We ran HSEsol on Mg3TeSe2 (space group P3m1) and found that its E_form is -1.25 eV per atom.